HSE gives the P_{Ge} defect (next to 1 Ge and 3 Si) in SnGeSi₄ (P3m1) (1 in 6) an electronic DOS in a window of about ±0.4 eV centered on the Fermi energy of 0.161 states/eV per atom.

GGA-PBEsol gives the Cu_{Mn} defect in Mn₄Al₁₃Si₄ (I4̄m2) (1 in 8) an electronic DOS in a window of about ±0.4 eV centered on the Fermi energy of 0.462 states/eV per atom, a total spin magnetic moment of the cell of 0.000 Bohr magnetons and a maximum site-projected spin moment of 0.000 Bohr magnetons.

LDA gives the Zr_{Pd}⁰ defect in ZrTi₂PdO (I4/mcm) (30-atom cell) an electronic DOS in a window of about ±0.4 eV centered on the Fermi energy of 0.871 states/eV per atom.

r²SCAN+rVV10 gives the Ge_{Si} defect (site 4 of 4) in ordered Zr₀.₅Ti₀.₅PdSi₂ (Pm) (25% Ge) an electronic DOS in a window of about ±0.4 eV centered on the Fermi energy of 0.414 states/eV per atom.

GGA-PBEsol predicts that Sc₂Rh₅P₂ (P4/mmm) has an electronic DOS in a window of about ±0.4 eV centered on the Fermi energy of 0.518 states/eV per atom.

HSE gives ordered Hf₂.₅Zr₀.₅CN₂ (P3̄m1) an electronic DOS in a window of about ±0.4 eV centered on the Fermi energy of 0.208 states/eV per atom.

HSE predicts that TaTi₃Si₄ (Cmc2₁) has an electronic DOS in a window of about ±0.4 eV centered on the Fermi energy of 0.360 states/eV per atom and a mixing energy relative to TiSi and TaSi in the Pnma structure of -19.20 meV per atom.

r²SCAN gives the V_{S}⁰ defect (site 1 of 8) in NbW₂SnS₈ (P3m1) (36-atom cell) an electronic DOS in a window of about ±0.4 eV centered on the Fermi energy of 0.259 states/eV per atom.

r²SCAN+SOC gives YHfGe (P4/nmm) an electronic DOS in a window of about ±0.4 eV centered on the Fermi energy of 0.687 states/eV per atom.

HSE predicts that a neutral Mg-on-Al antisite (site 2 of 3) in Ca2MgAu3Al4 (P-4m2) (30-atom cell) has an electronic DOS in a window of about ±0.4 eV centered on the Fermi energy of 0.417 states/eV per atom.

r²SCAN+SOC predicts that AgSbTe₂ (P3̄m1) has an electronic DOS in a window of about ±0.4 eV centered on the Fermi energy of 0.478 states/eV per atom.

r²SCAN+rVV10+SOC gives the Zr_{Cu}⁰ defect in Sc₂ZrNiCu₂Al₃ (Amm2) (36-atom cell) an electronic DOS in a window of about ±0.4 eV centered on the Fermi energy of 0.651 states/eV per atom.